DFT results

formula  system  functional  remark  shortest distance between Si atoms on opposite sides of the vacancy, charge state -2 [angstrom]
a Si vacancy near the interface of pseudomorphic Si0.5Ge0.5 on Si(001)  2.0 Å into the Si from interface 1, at a site bonded to 4 Si  DFT-HSE06  one site in one model  2.57